First-principles data

intermetallic La8PdCu2 (space group C2/m) / r2SCAN meta-GGA / electrons per atom (filled shells, Cu 3d) 9.6 / band centre from the Fermi level (filled shells, Cu 3d) -3.23 eV
MgV6O15 (magnesium vanadium oxide) (space group Cm) / r2SCAN+U / electrons per atom (filled shells, V 3d) 2.9 / band centre from the Fermi level (filled shells, V 3d) -5.03 eV / electrons per atom (filled shells, O 2p) 4.8 / band centre from the Fermi level (filled shells, O 2p) -4.48 eV
Sc3BSb (space group Pm-3m) / r2SCAN meta-GGA / electrons per atom (filled shells, Sb 5p) 4.0 / band centre from the Fermi level (filled shells, Sb 5p) -3.55 eV
intermetallic Ba2Au3Sn (space group Pmm2) / r2SCAN meta-GGA / electrons per atom (filled shells, Sn 5p) 3.4 / band centre from the Fermi level (filled shells, Sn 5p) -2.12 eV
Ag2Sc2NpSe6 (silver scandium neptunium selenide) (space group C2/m) / r2SCAN+rVV10 / electrons per atom (filled shells, Ag 4d) 9.8 / band centre from the valence band top (filled shells, Ag 4d) -3.50 eV / electrons per atom (filled shells, Sc 3d) 1.6 / electrons per atom (filled shells, Np 6d) 2.4 / electrons per atom (filled shells, Np 5f) 4.0 / band centre from the valence band top (filled shells, Np 5f) -0.81 eV
Ag2TeSe2S (space group Cmc21) / r2SCAN+rVV10 / electrons per atom (filled shells, Ag 4d) 9.8 / band centre from the valence band top (filled shells, Ag 4d) -3.36 eV / electrons per atom (filled shells, Te 5s) 1.8 / band centre from the valence band top (filled shells, Te 5s) -12.10 eV / electrons per atom (filled shells, Te 5p) 3.3 / electrons per atom (filled shells, Se 4p) 4.6
Sn(BF4)F (space group Cc) / r2SCAN+rVV10 / electrons per atom (filled shells, F 2p) 5.5 / band centre from the valence band top (filled shells, F 2p) -4.13 eV
Rh6Al2B (space group Fm-3m) / r2SCAN meta-GGA / electrons per atom (filled shells, Rh 4d) 8.2 / band centre from the Fermi level (filled shells, Rh 4d) -2.80 eV / electrons per atom (filled shells, Al 3p) 2.0 / band centre from the Fermi level (filled shells, Al 3p) -3.73 eV / electrons per atom (filled shells, B 2p) 2.3 / band centre from the Fermi level (filled shells, B 2p) -5.23 eV
Sr2BiSbO6 (space group Pn-3) / r2SCAN meta-GGA / electrons per atom (filled shells, Bi 6s) 1.8 / band centre from the valence band top (filled shells, Bi 6s) -8.09 eV / electrons per atom (filled shells, Bi 6p) 1.3 / band centre from the valence band top (filled shells, Bi 6p) -4.65 eV / electrons per atom (filled shells, Sb 5s) 0.7 / band centre from the valence band top (filled shells, Sb 5s) -8.44 eV
NaHgBrF2 (space group P21/m) / r2SCAN+rVV10 / electrons per atom (filled shells, Hg 5d) 9.9 / band centre from the valence band top (filled shells, Hg 5d) -4.57 eV / electrons per atom (filled shells, Br 4p) 5.5 / band centre from the valence band top (filled shells, Br 4p) -1.16 eV / electrons per atom (filled shells, F 2p) 5.8 / band centre from the valence band top (filled shells, F 2p) -2.13 eV
Sc6As2PTe3 (space group C2/m) / r2SCAN meta-GGA / electrons per atom (filled shells, Sc 3d) 1.9 / band centre from the Fermi level (filled shells, Sc 3d) -2.91 eV / electrons per atom (filled shells, As 4s) 1.6 / band centre from the Fermi level (filled shells, As 4s) -11.52 eV / electrons per atom (filled shells, As 4p) 4.1 / band centre from the Fermi level (filled shells, As 4p) -3.42 eV
BaYB12 (barium yttrium boride) (space group Fm-3m) / r2SCAN meta-GGA / electrons per atom (filled shells, Ba 5p) 5.9 / band centre from the Fermi level (filled shells, Ba 5p) -12.99 eV / electrons per atom (filled shells, Y 4d) 1.6 / band centre from the Fermi level (filled shells, Y 4d) -4.12 eV / electrons per atom (filled shells, B 2p) 2.5 / band centre from the Fermi level (filled shells, B 2p) -5.49 eV